1. KGaSn [P6$_{3}$/mmc]: HSE06 calculated E$_{g}$^dir 0.507 eV, harmonic mean of the directional hole effective masses 0.064 m₀
2. Cs$_{5}$CuSb$_{2}$ [R$\bar{3}$m]: GW (G0W0@PBE) calculated E$_{g}$^dir 1.938 eV
3. InAsO$_{3}$ [R3m]: SCAN calculated E$_{g}$^dir 3.842 eV
4. cadmium silicon phosphide [I$\bar{4}$2d]: DD-PBE0 calculated E$_{g}$^dir 1.903 eV [experiment: smallest direct gap 2.75 eV (chalcopyrite, 300 K, A, B, C transitions unresolved, electroreflectance)]
5. HgSe [Pnma], -2.25% biaxial strain in the (100) plane: HSE06+D3(BJ) calculated E$_{g}$^dir 0.727 eV, energy relative to the unstrained structure 5.900 meV/atom, mean in-plane stress σ$_{∥}$ (positive = tensile) -1.576 GPa [experiment: unstrained HgSe (F-43m): band gap 0.0 eV (zero-gap material)]
6. yavapaiite-type BaHfP$_{2}$O$_{8}$: HSE06 calculated E$_{g}$^dir 6.832 eV
7. YAuS$_{2}$ [C2/m], lattice parameters set to YAuSe$_{2}$ values: mTASK calculated E$_{g}$^dir 3.905 eV
8. B$_{3}$P$_{2}$Sb [Imm2]: TASK calculated E$_{g}$^dir 1.118 eV